When TiSe2 (space group Pbcn) (-2.4% biaxial strain in the (001) plane, other dimensions held) is calculated with r2SCAN meta-GGA, the ⟨d_NN⟩ is 2.453 Å, the distance from titanium to the closest atom in its first coordination shell is 2.453 Å and the d_max from Ti to its first coordination shell is 2.635 Å. We ran DFT (PBEsol) on KBiIn2I5Cl (space group P1) and found that its polycrystalline transverse sound velocity is 0.650 km s⁻¹ and its Debye temperature Θ_D from the average sound velocity is 62.78 K.